Computed values

- Σ13 (320)[001] symmetric tilt grain boundary in rock-salt TiC: r²SCAN shortest C-C distance 1.45 Å, shortest C-Ti distance 1.99 Å, shortest Ti-Ti distance 2.53 Å
- cubic C (carbon) (Fd-3m), [100] tensile test at a constant confining pressure of 4 GPa, other stresses relaxed, stress and strain measured from the hydrostatically compressed state: r²SCAN (remark: past the first instability in r2SCAN) shortest C-C distance (among the unstrained crystal's neighbours, at the highest stress) 1.77 Å, longest C-C distance (among the unstrained crystal's neighbours, at the highest stress) 1.77 Å
- (33-62) twin grain boundary in WC-structured WC: r²SCAN shortest C-C distance 2.75 Å, shortest C-W distance 2.03 Å, shortest W-W distance 2.59 Å